According to DFT-r2SCAN, Nb4Co3Ni5 (Amm2) (remark: doubtful: it includes the strain energy of another functional's geometry) has a formation energy referenced to the P63/mmc phases of NbCo₂ and NbNi₂ of 6.448 meV atom⁻¹.